{"formula": "InGaAl2O6", "sg": "P-3m1", "xc": "MACE-MPA-0 (machine-learned potential)", "C44 [GPa]": 118.6, "ν (Hill average)": 0.295, "polycrystalline longitudinal elastic wave velocity vl [km/s]": 7.626, "transverse sound velocity vt of the polycrystalline aggregate [km/s]": 4.114, "θD from elastic constants [K]": 623.7}